Computed values

AlGaGe2S6 in P312 by PET-MAD-S 1.6+D3(BJ) (machine-learned potential) -> incompressibility 41 GPa
Co-Ni-In compound CoNi5In2 in I4/mmm by SevenNet-0 (machine-learned potential) -> incompressibility 157 GPa
Pd-Cu-Ag compound Pd2Cu4Ag in Cm by EAM (force field) -> incompressibility 136 GPa
Ti-Ru-Al compound TiRu3Al2 in P4/mmm by PBEsol -> incompressibility 224 GPa
Ba-Sr-Ca-Bi compound Ba4SrCa3Bi4 in I-42m by r2SCAN -> incompressibility 25 GPa
CuZnCdInS4 in I-4 by PBEsol -> incompressibility 73 GPa
Cd2AlIn3O8 (cadmium aluminum indium oxide) in R-3m by HSE06 -> incompressibility 154 GPa
BaSrMg2In6 in C222 by HSE06 -> incompressibility 39 GPa